First-principles data

- UCu2Si2 (P4/nmm, no. 129): DFT (PBEsol) density 9.204 g/cm³, mean distance to the nearest neighbour 2.457 Å, lattice constant a 3.992 Å, lattice constant c 9.540 Å, mean distance from the Cu site to its first shell of neighbours 2.345 Å
- C4H7BrClNS2 (Cc, no. 9): hybrid DFT (HSE06) density 1.737 g/cm³, mean distance to the nearest neighbour 1.364 Å, lattice constant a 15.56 Å, lattice constant b 5.862 Å, lattice constant c 12.73 Å, β of the conventional cell 125.1 °
- PbSnMgTe3 (C2/m), C2 order with 57% unlike pairs: hybrid DFT (HSE06) density 6.556 g/cm³, mean distance to the nearest neighbour 3.057 Å
- CCl3F3Ge (C2/m): r²SCAN+D3(BJ) density 2.377 g/cm³, mean distance to the nearest neighbour 1.714 Å, lattice constant a 11.97 Å, lattice constant b 9.344 Å, lattice constant c 6.204 Å, β of the conventional cell 92.63 °
- Sn2SbTe2Se (Pm, no. 6): r²SCAN+rVV10 density 6.044 g/cm³, mean distance to the nearest neighbour 2.784 Å, lattice constant a 8.665 Å, lattice constant b 4.044 Å, lattice constant c 10.88 Å, β of the conventional cell 91.72 °
- AgBGeSe4 (I-4, no. 82): hybrid DFT (HSE06) density 5.139 g/cm³, mean distance to the nearest neighbour 2.194 Å, lattice constant a 5.888 Å, lattice constant c 9.453 Å, mean distance from the Se site to its first shell of neighbours 2.063 Å
- AgAuI4 (C2/m, no. 12): r²SCAN+D3(BJ) density 5.927 g/cm³, mean distance to the nearest neighbour 2.697 Å, lattice constant a 8.407 Å, lattice constant b 7.656 Å, lattice constant c 8.140 Å, β of the conventional cell 119.7 °
- WTeO6 (P-3, no. 147): DFT (r2SCAN) density 6.970 g/cm³, mean distance to the nearest neighbour 1.905 Å, lattice constant a 5.064 Å, lattice constant c 13.11 Å
- Mn2Fe3AlS8 (R-3m, no. 166): DFT (r2SCAN) density 3.620 g/cm³, mean distance to the nearest neighbour 2.354 Å, lattice constant a 7.118 Å, lattice constant c 17.59 Å, mean distance from the Fe site to its 6 nearest neighbours 2.455 Å
- Nb8Ga (I4/mmm): DFT (r2SCAN) density 8.473 g/cm³, mean distance to the nearest neighbour 2.818 Å, lattice constant a 9.712 Å, lattice constant c 3.378 Å, mean distance from the Ga site to its 8 nearest neighbours 2.813 Å
- EuMg2 (P6/mmm, no. 191): DFT (PBEsol) density 4.077 g/cm³, mean distance to the nearest neighbour 3.158 Å, lattice constant a 5.342 Å, lattice constant c 3.306 Å, mean distance from the Mg site to its 3 nearest neighbours 3.084 Å
- Cu2BaNb2O7 (I4/mmm, no. 139): DFT (r2SCAN) density 6.046 g/cm³, mean distance to the nearest neighbour 2.079 Å, lattice constant a 3.972 Å, lattice constant c 19.57 Å, mean distance from the Cu site to its 4 nearest neighbours 2.147 Å